Task: estimate the r2SCAN result for orthorhombic CaLaNiZn intermetallic (#38).
Answer: Zn 3d orbital occupancy per atom 10 and centroid of the occupied Zn 3d PDOS (EF = 0) -7.37 eV

Q: What does r2SCAN+U+rVV10 give for NaV5Br12 (P1)?
A: The in-plane electron effective mass is 12 mₑ, the electron density-of-states effective mass is 6.0 mₑ, the CB effective density of states at 300 K is 3.7e+20 per cm³, the energy of the next same-spin conduction band above the lowest conduction band is 1.53 eV, the separation between the spin-up and spin-down conduction band minima is 1.52 eV and the effective mass of a hole (m*h) is 16 mₑ.